r2SCAN+rVV10 gives one NH3 molecule in amorphous SiO₂ (low density) (transition state with closest guest–host pair H···O at 2.24 Å, in one cell's bottleneck, bounded by a ring of 9 Si plus 9 O and centred 2.58 Å from the nearest atom of the glass without the guest) (remark: the glass is a bond-switching model) a largest harmonic wavenumber of the guest species with the host immobilized of 3590 cm⁻¹, a 2nd highest harmonic frequency from the guest-only partial Hessian of 3570 cm⁻¹, a 3rd highest harmonic normal-mode frequency of the gas species with the glass network fixed of 3460 cm⁻¹, a 4th highest guest harmonic frequency in the frozen-host approximation of 1650 cm⁻¹, a 5th highest guest harmonic frequency in the frozen-host approximation of 1640 cm⁻¹ and a 6th highest guest harmonic frequency in the frozen-host approximation of 1090 cm⁻¹.